Calculated properties

the reaction cyclo[C(CH3)(O)CHCHCHCH]* + O* → cyclo[C(CH3)(O)CHCCHCH]* + OH* on Rh(100) by optB88-vdW//rev-vdW-DF2 (remark: the same calculation in rev-vdW-DF2 missed its lab check) → activation barrier from the separately adsorbed reactants 1.51 eV
reaction Ru(acac)2(CO)2* + O* → Ru(acac)2(CO)* + CO2* on Ru(0001) precovered with 7.5 O per nm², 1.59 nm² cell, acac: acetylacetonate by optB88-vdW//rev-vdW-DF2 (remark: the same calculation in rev-vdW-DF2 missed its lab check on clean surfaces' barriers; only an estimate, as no saddle converged) → activation barrier from the separately adsorbed reactants 1.77 eV